formula  space group  case  method  remark  result
Cd1 Te2 Zn1  R3m  substitutional Al on the Zn site (Al(Zn))  r²SCAN+rVV10 with HSE06 band edges  -  transition level below conduction band (+1/0) 0.02 eV
BaAg2MgV2O8  P-3  Ho on Ag's site, in equilibrium with the phases into which the crystal would decompose  r²SCAN with HSE06 band edges  further charges may be stable  formation energy with Fermi level in mid gap 2.97 eV
Ca1 O4 Sr3  Cmmm  Ca self-interstitial (Caᵢ)  r²SCAN with HSE06 band edges  further charges may be stable  transition level above valence band (+2/+1) 4.72 eV; transition level below conduction band (+2/+1) 0.09 eV; transition level above valence band (+1/0) 4.79 eV; transition level below conduction band (+1/0) 0.02 eV
In4Sn3O12  P1  (10-4) surface, ending in 3 O over O, from the bulk band edges  HSE06 hybrid DFT  -  electron affinity 5.27 eV
La8SnBi5  I-4  (001) surface, ending in 2 La over 2 Bi  r²SCAN+rVV10  -  work function 2.74 eV
frankdicksonite (barium fluoride)  -  substitutional Y on the Ba site (Y(Ba)), optimal growth conditions for forming the defect  r²SCAN with HSE06 band edges  -  formation energy with Fermi level at valence band top (charge +1) -7.07 eV
Mn1 Si1 Y1  P4/nmm  neutral Si monovacancy (V(Si)), in the silicon-rich limit  r2SCAN meta-GGA  -  unrelaxed formation energy 3.35 eV; change of net moment 0.0 μB
diamond-cubic Ge  Fd-3m  C on Ge's site next to a vacancy of Ge  HSE06 hybrid DFT  -  net spin moment (charge -2) 2 μB; net spin moment (charge -3) 1 μB
Ti0.75Zr0.25  P63/mmc  random alloy  r2SCAN meta-GGA  -  formation energy 0.06 eV per atom
monoclinic lanthanum dititanate  -  La monovacancy (V(La)), 2a site at (0.23, 0.59, 0.4)  HSE06 hybrid DFT  further charges may be stable  transition level above valence band (+3/+2) 0.79 eV; transition level below conduction band (+3/+2) 3.78 eV; transition level above valence band (+2/+1) 1.03 eV; transition level below conduction band (+2/+1) 3.53 eV; transition level above valence band (+1/-1) 1.15 eV; transition level below conduction band (+1/-1) 3.41 eV
scheelite-type BaMoO4  I41/a  (001) surface, ending in 2 O over BaMo, from the bulk band edges  HSE06 hybrid DFT  -  electron affinity 2.45 eV
Mg3 Mo1 N4  Pmn2₁  H interstitial (Hᵢ), optimal growth conditions for forming the defect  r²SCAN with HSE06 band edges  -  formation energy with Fermi level at valence band top (charge +1) -0.84 eV; formation energy with Fermi level at valence band top (charge 0) 2.38 eV; formation energy with Fermi level at valence band top (charge -1) 5.07 eV
Mn3 S8 Te1  R3̄m  -  r²SCAN+rVV10  -  layer ionisation energy 5.53 eV; layer electron affinity 5.44 eV; layer net moment 9 μB per formula unit; layer thickness between outermost nuclei 2.76 Å; layer strain when freed -0.3 %; layer spacing in the crystal 5.76 Å
CaScO(BO3)  Pnma  (110) surface, ending in half a plane of O over B, from the bulk band edges  HSE06 hybrid DFT  -  electron affinity 0.36 eV
Mg2ZnSeS2  Cmc21  F on Se's site, in the growth that favours it most  r²SCAN with HSE06 band edges  -  formation energy with Fermi level in mid gap 1.06 eV
Al2 Ba3 F12  Pnnm  substitutional S on the F site (S(F)), on the 4g position, fractional coordinates 0.04, 0.86, 0  r²SCAN with HSE06 band edges  further charges may be stable  transition level above valence band (+3/+2) 1.89 eV; transition level below conduction band (+3/+2) 7.33 eV; transition level above valence band (+2/+1) 2.16 eV; transition level below conduction band (+2/+1) 7.05 eV; transition level above valence band (+1/0) 3.71 eV; transition level below conduction band (+1/0) 5.51 eV
Sc2Rh5ZnB2  P4/mbm  dilute Al solute  r2SCAN meta-GGA  it replaces Zn  heat of solution at saturation -0.03 eV; change of volume -0.1 Å³ per solute atom
zinc-blende GaSb  F-43m  Ga on Sb's site next to Ga on Sb's site  HSE06 hybrid DFT  -  transition level above valence band (-2/-3) 0.63 eV; transition level below conduction band (-2/-3) 0.12 eV
Cu1 La1 N4 Zr2  Cmcm  (130)-oriented surface, terminated by half a layer of Cu, with LaN beneath  r2SCAN meta-GGA  -  tensile surface stress averaged over directions 2.5 N/m
Cd1 Se2 Zn1  P4̄m2  (001)-oriented surface, terminated by half a layer of Zn, with Se beneath  r²SCAN+rVV10  -  outer atoms move out from slab middle (Zn) -1.20 Å
H5 K3 Zn1  I4/mcm  (101)-oriented surface, terminated by half a layer of H, with H and K beneath, from the bulk band edges  r2SCAN meta-GGA  -  ionization energy 4.89 eV
monoclinic zirconium dioxide  -  diffusion of interstitial Co, q = +3, unpaired electrons: 2  RPA+ on r²SCAN's orbitals  If the spin changes on the way, to 4 unpaired electrons, the barrier in r2SCAN could be as low as 2.93 eV; this method missed its lab check  migration barrier (within the (1 0 0) plane) 3.03 eV
Ca1 Co3 O14 P4  P2₁/c  (100)-oriented surface, terminated by O (out of PO), with half a layer of Ca, P (out of PO) and O beneath  r²SCAN+U  -  empty surface states below conduction bottom 0.13 eV; tensile surface stress averaged over directions 0.0 N/m
Ba1 Cl1 O2 Sb1  Cmcm  (130)-oriented surface, Cl-terminated, with SbO₂ beneath, from the bulk band edges  r2SCAN meta-GGA  -  electron affinity 1.78 eV